Calculated properties

Si5C in P-6m2 by r²SCAN -> lattice constant a 3.576 Å, lattice constant c 18.09 Å, density 2.527 g/cm³, mean distance to the nearest neighbour 2.130 Å, shortest distance from C to its first shell of neighbours 1.926 Å, longest distance from C to its first shell of neighbours 2.139 Å
Ga2SeS in P3m1, +1.5% uniaxial strain along [1-100] by r²SCAN+D3(BJ) -> lattice constant a 3.706 Å, lattice constant c 15.73 Å, density 4.488 g/cm³, mean distance to the nearest neighbour 2.394 Å, shortest distance from Ga to its first shell of neighbours 2.355 Å, longest distance from Ga to its first shell of neighbours 2.443 Å
HfSc3Ta4Ga4 in I4mm, #107 by r²SCAN -> lattice constant a 5.555 Å, lattice constant c 14.91 Å, density 9.498 g/cm³, mean distance to the nearest neighbour 2.804 Å, shortest distance from Sc to its first shell of neighbours 2.830 Å, longest distance from Sc to its first shell of neighbours 2.897 Å
BaCuZn2 in R-3m, #166 by r²SCAN -> lattice constant a 4.309 Å, lattice constant c 17.49 Å, density 5.874 g/cm³, mean distance to the nearest neighbour 2.716 Å
Pb4SeTe3 in P4/mmm, #123, +1.5% biaxial strain in the (110) plane by HSE06 -> lattice constant a 4.583 Å, lattice constant c 13.08 Å, density 7.804 g/cm³, mean distance to the nearest neighbour 3.191 Å, shortest distance from Pb to its first shell of neighbours 3.154 Å, longest distance from Pb to its first shell of neighbours 3.384 Å
AlAsO4 in I-4, #82, +3% biaxial strain in the (001) plane by HSE06 -> lattice constant a 5.316 Å, lattice constant c 7.470 Å, density 2.610 g/cm³, mean distance to the nearest neighbour 1.687 Å, longest distance from O to its first shell of neighbours 1.747 Å, strain normal to the (001) plane -1.759 % [experiment: unstrained AlAsO4 (trigonal, P3121): density = 3.25 g/cm³ (298 K)]
Zr2Ti2GeSi in P4mm, #99, +1% biaxial strain in the (001) plane by r²SCAN -> lattice constant a 3.851 Å, lattice constant c 7.338 Å, density 5.783 g/cm³, mean distance to the nearest neighbour 2.731 Å, shortest distance from Ti to its first shell of neighbours 2.679 Å, longest distance from Ti to its first shell of neighbours 2.724 Å
Ga2AlP2As in I-4m2, #119 by r²SCAN -> lattice constant a 3.913 Å, lattice constant c 16.55 Å, density 3.974 g/cm³, mean distance to the nearest neighbour 2.385 Å, shortest distance from As to its first shell of neighbours 2.431 Å, longest distance from As to its first shell of neighbours 2.431 Å
Pb5CdS6 in C2/m by HSE06 -> lattice constant a 7.240 Å, lattice constant b 12.44 Å, lattice constant c 7.242 Å, density 7.247 g/cm³, mean distance to the nearest neighbour 2.828 Å, β of the conventional cell 109.6 °
PtPbBiO6 in P312, #149, +1.2% biaxial strain in the (0001) plane by r²SCAN -> lattice constant a 5.512 Å, lattice constant c 4.799 Å, density 9.299 g/cm³, mean distance to the nearest neighbour 2.057 Å, shortest distance from O to its first shell of neighbours 1.996 Å, longest distance from O to its first shell of neighbours 2.152 Å
Au5Ag in Cmmm, #65, +1% uniaxial strain along [010] by r²SCAN -> lattice constant a 4.064 Å, lattice constant b 12.66 Å, lattice constant c 4.080 Å, density 17.28 g/cm³, mean distance to the nearest neighbour 2.879 Å, shortest distance from Ag to its first shell of neighbours 2.879 Å
As2OSeS in P1, #1, -2.4% biaxial strain in the (010) plane by r²SCAN+D3(BJ) -> lattice constant a 4.258 Å, lattice constant b 5.574 Å, lattice constant c 8.825 Å, density 4.439 g/cm³, mean distance to the nearest neighbour 2.113 Å, shortest distance from As to its first shell of neighbours 1.791 Å
TiTaNbMo3 in Cmm2, #35 by r²SCAN -> lattice constant a 3.216 Å, lattice constant b 4.615 Å, lattice constant c 13.26 Å, density 10.29 g/cm³, mean distance to the nearest neighbour 2.719 Å
Pd2Ag2Ga in Fmmm, #69 by PBEsol -> lattice constant a 4.077 Å, lattice constant b 4.089 Å, density 10.88 g/cm³, mean distance to the nearest neighbour 2.685 Å, mean distance from Ga to its 12 nearest neighbours 2.682 Å
BSb in P4_2/mnm, #136 by r²SCAN -> lattice constant a 6.416 Å, lattice constant c 3.703 Å, density 5.776 g/cm³, mean distance to the nearest neighbour 2.252 Å
BaBi2O4 in C2/m, at 6 GPa by r²SCAN+D3(BJ) -> lattice constant a 18.76 Å, lattice constant b 4.341 Å, lattice constant c 5.748 Å, density 8.788 g/cm³, mean distance to the nearest neighbour 2.136 Å, shortest distance from Bi to its first shell of neighbours 2.011 Å
NbMo4 in P-1, #2 by r²SCAN -> lattice constant a 3.181 Å, lattice constant b 5.270 Å, lattice constant c 5.268 Å, density 9.862 g/cm³, mean distance to the nearest neighbour 2.737 Å, mean distance from Nb to its 8 nearest neighbours 2.770 Å
Pb2AlNbO6 in Fm-3m, #225 by r²SCAN -> lattice constant a 7.847 Å, density 8.665 g/cm³, mean distance to the nearest neighbour 2.104 Å
ZrWS2Te2 in P3m1, #156, at 6 GPa by r²SCAN+rVV10 -> lattice constant a 3.444 Å, lattice constant c 12.52 Å, density 7.672 g/cm³, mean distance to the nearest neighbour 2.571 Å, shortest distance from S to its first shell of neighbours 2.439 Å, longest distance from S to its first shell of neighbours 2.479 Å
CaPdF6 in Fm-3m, #225, +3% biaxial strain in the (111) plane by r²SCAN -> lattice constant a 8.325 Å, density 3.011 g/cm³, mean distance to the nearest neighbour 1.953 Å, shortest distance from F to its first shell of neighbours 1.910 Å, longest distance from F to its first shell of neighbours 1.910 Å, strain normal to the (111) plane -4.708 % [experiment: unstrained CaPdF6 (LiSbF6 type, R-3): density = 3.8 g/cm³ (direct density measurement)]
CoAsS in Pmn21 by r²SCAN -> lattice constant a 3.466 Å, lattice constant b 4.585 Å, lattice constant c 5.547 Å, density 6.250 g/cm³, mean distance to the nearest neighbour 2.269 Å, shortest distance from S to its first shell of neighbours 2.246 Å [experiment: CoAsS (cobaltite, Pca21): density = 6.33 g/cm³ (from specific gravity)]
Ba2PtSe in P4/mmm, #123 by r²SCAN -> lattice constant a 4.617 Å, lattice constant c 6.521 Å, density 6.556 g/cm³, mean distance to the nearest neighbour 3.260 Å
CdZnSi2P4 in I-4, #82 by HSE06 -> lattice constant a 5.541 Å, lattice constant c 10.51 Å, density 3.684 g/cm³, mean distance to the nearest neighbour 2.307 Å, mean distance from P to its 4 nearest neighbours 2.364 Å
PtNiCu2 in P4/mmm, #123 by r²SCAN -> lattice constant a 3.637 Å, lattice constant c 3.702 Å, density 12.92 g/cm³, mean distance to the nearest neighbour 2.572 Å, shortest distance from Pt to another atom 2.572 Å